| formula | case | theory | remark | result |
|---|---|---|---|---|
| WZ Al0.67Sc0.33N(0001) between (0001)-oriented ruthenium plates with no voltage across them | 8 cation planes thick, ordered alloy with zigzag chains of the rarer cation, hcp Ru strained to fit the film, abrupt single-domain model, with 1/3 N added for each outermost cation at its top interface, polarized away from the top interface, at the interface that the polarization points away from | r2SCAN+rVV10 | not checked against measurements | interfacial separation (outermost film cations to first electrode plane) 2.79 Å; buckling of the first electrode layer 0.23 Å; σ_Bader (electrode half next to the interface) 4.36 e/nm²; average Bader charge of the film's outermost N atoms -1.63 e; z(outermost N) − z(outermost cations) in the film (z pointing outward) 2.04 Å |
| ferroelectric orthorhombic (Pca2_1) Hf0.5Zr0.5O2(111) sandwiched between short-circuited Ir(111) electrodes | 6 cation planes thick, ordered alloy, fcc Ir strained to fit the film, abrupt single-domain model, polarization counted from cubic fluorite, with 1/2 O added and 1/2 H added for each outermost cation at its top interface, polarized away from the top interface, at the interface that the polarization points toward | r2SCAN+rVV10 | not checked against measurements | interfacial separation (outermost film cations to first electrode plane) 2.79 Å; buckling of the first electrode layer 0.17 Å; σ_Bader (electrode half next to the interface) -1.27 e/nm²; average Bader charge of the film's outermost O atoms -1.24 e; z(outermost O) − z(outermost cations) in the film (z pointing outward) 0.80 Å |
| a shorted capacitor of polar (Pca21) ZrO2 (001) between Mo(110) electrodes | 10 cation planes thick, bcc Mo strained to fit the film, abrupt single-domain model, polarization counted from cubic fluorite, at the interface that the polarization points toward | r2SCAN+rVV10 | not checked against measurements; the film reconstructed here | interfacial separation (outermost film cations to first electrode plane) 2.57 Å; buckling of the first electrode layer 0.32 Å; σ_Bader (electrode half next to the interface) 0.45 e/nm²; average Bader charge of the film's outermost O atoms -1.26 e; z(outermost O) − z(outermost cations) in the film (z pointing outward) 1.14 Å |
| orthorhombic (Pca2_1) Hf0.5Zr0.5O2(001) ferroelectric capacitor with O-terminated RuO2(100) electrodes at zero bias | 8 cation planes thick, ordered alloy, rutile RuO2 strained to fit the film, abrupt single-domain model, polarization counted from cubic fluorite, with 1/2 N added for each outermost cation at its top interface, polarized away from the top interface, at the interface that the polarization points away from | r2SCAN+rVV10 | not checked against measurements; the film reconstructed here | interfacial separation (outermost film cations to first electrode plane) 1.85 Å; buckling of the first electrode layer 0.62 Å; σ_Bader (electrode half next to the interface) -0.95 e/nm²; average Bader charge of the film's outermost N atoms -0.14 e; average Bader charge of the film's outermost O atoms -0.97 e; z(outermost N) − z(outermost cations) in the film (z pointing outward) 1.77 Å |
| wurtzite-type Al0.67Sc0.33N(0001) capacitor with Ti-terminated TiN(111) electrodes at zero bias | 8 cation planes thick, ordered alloy with zigzag chains of the rarer cation, rock-salt TiN strained to fit the film, abrupt single-domain model, with Mo in place of the metal of the electrode's first plane at its top interface, polarized away from the top interface, at the interface that the polarization points toward | r2SCAN+rVV10 | not checked against measurements; the electrode is strained by up to 5.6%; an electrode reconstructed | interfacial separation (outermost film cations to first electrode plane) 2.57 Å; buckling of the first electrode layer 0.27 Å; σ_Bader (electrode half next to the interface) 0.30 e/nm²; average Bader charge of the film's outermost N atoms -2.23 e; z(outermost N) − z(outermost cations) in the film (z pointing outward) -0.50 Å |
| a shorted capacitor of polar (Pca21) Hf0.5Zr0.5O2 (001) on Ti-ended TiN(111) and under Al(111) | 8 cation planes thick, ordered alloy, rock-salt TiN and fcc Al strained to fit the film, abrupt single-domain model, polarization counted from cubic fluorite, polarized toward the top interface, at the interface that the polarization points away from | r2SCAN+rVV10 | not checked against measurements; the top electrode is strained by up to 6.9%; an electrode reconstructed | interfacial separation (outermost film cations to first electrode plane) 2.80 Å; buckling of the first electrode layer 0.14 Å; σ_Bader (electrode half next to the interface) 6.17 e/nm²; average Bader charge of the film's outermost O atoms -1.40 e; z(outermost O) − z(outermost cations) in the film (z pointing outward) 1.69 Å |
| orthorhombic (Pca2_1) Hf0.5Zr0.5O2(001) ferroelectric capacitor with Ta-terminated TaN(111) electrodes at zero bias | 8 cation planes thick, ordered alloy, rock-salt TaN strained to fit the film, abrupt single-domain model, polarization counted from cubic fluorite, with 1/2 O added for each outermost cation at its top interface, polarized away from the top interface, at the interface that the polarization points toward | r2SCAN+rVV10 | not checked against measurements; an electrode reconstructed | interfacial separation (outermost film cations to first electrode plane) 2.54 Å; buckling of the first electrode layer 0.41 Å; σ_Bader (electrode half next to the interface) 1.36 e/nm²; average Bader charge of the film's outermost O atoms -1.32 e; z(outermost O) − z(outermost cations) in the film (z pointing outward) 1.01 Å |
| Cr(111)/w-AlN(0001)/Cr(111) capacitor in short circuit | 8 cation planes thick, bcc Cr strained to fit the film, abrupt single-domain model, at the interface that the polarization points away from | r2SCAN+rVV10 | not checked against measurements; an electrode reconstructed | interfacial separation (outermost film cations to first electrode plane) 2.19 Å; buckling of the first electrode layer 0.08 Å; σ_Bader (electrode half next to the interface) 4.68 e/nm²; average Bader charge of the film's outermost N atoms -2.20 e; z(outermost N) − z(outermost cations) in the film (z pointing outward) 0.75 Å |
| Al(111)/w-Al0.86B0.14N(0001)/Al(111) capacitor in short circuit | 8 cation planes thick, ordered alloy with zigzag chains of the rarer cation, fcc Al strained to fit the film, abrupt single-domain model, at the interface the polarization points away from | r2SCAN+rVV10 | not checked against measurements; the electrode is strained by up to 5.2%; an electrode reconstructed | interfacial separation (outermost film cations to first electrode plane) 2.85 Å; buckling of the first electrode layer 1.87 Å; σ_Bader (electrode half next to the interface) 6.91 e/nm²; average Bader charge of the film's outermost N atoms -2.38 e; z(outermost N) − z(outermost cations) in the film (z pointing outward) 0.70 Å |
| a shorted capacitor of polar (Pca21) Hf0.5Zr0.5O2 (001) between Si-ended CoSi2(001) electrodes | 8 cation planes thick, ordered alloy, fluorite-type CoSi2 strained to fit the film, abrupt single-domain model, polarization counted from cubic fluorite, with 1/2 O removed and 1/2 N added for each outermost cation at its top interface, polarized toward the top interface, at the interface that the polarization points away from | r2SCAN+rVV10 | not checked against measurements; the electrode is strained by up to 5.1% | interfacial separation (outermost film cations to first electrode plane) 2.87 Å; buckling of the first electrode layer 0.08 Å; σ_Bader (electrode half next to the interface) 4.25 e/nm²; average Bader charge of the film's outermost O atoms -1.50 e; z(outermost O) − z(outermost cations) in the film (z pointing outward) 1.24 Å |
| orthorhombic (Pca2_1) HfO2(001) ferroelectric capacitor with Ti-terminated TiN(111) electrodes at zero bias | 8 cation planes thick, rock-salt TiN strained to fit the film, abrupt single-domain model, polarization counted from cubic fluorite, with 1/2 F added for each outermost cation at its top interface, polarized toward the top interface, at the interface that the polarization points toward | r2SCAN+rVV10 | not checked against measurements | interfacial separation (outermost film cations to first electrode plane) 2.68 Å; buckling of the first electrode layer 0.19 Å; σ_Bader (electrode half next to the interface) 5.78 e/nm²; average Bader charge of the film's outermost F atoms -0.81 e; average Bader charge of the film's outermost O atoms -1.35 e; z(outermost F) − z(outermost cations) in the film (z pointing outward) 1.15 Å |
| orthorhombic (Pca2_1) Hf0.5Zr0.5O2(001) ferroelectric capacitor with O-terminated IrO2(100) electrodes at zero bias | 8 cation planes thick, ordered alloy, rutile IrO2 strained to fit the film, abrupt single-domain model, polarization counted from cubic fluorite, with 1 O added for each outermost cation at its top interface, polarized away from the top interface, at the interface that the polarization points away from | r2SCAN+rVV10 | not checked against measurements; the film became distorted at an interface; the film reconstructed here | interfacial separation (outermost film cations to first electrode plane) 2.19 Å; buckling of the first electrode layer 0.62 Å; σ_Bader (electrode half next to the interface) 1.33 e/nm²; average Bader charge of the film's outermost O atoms -0.76 e; z(outermost O) − z(outermost cations) in the film (z pointing outward) 1.69 Å |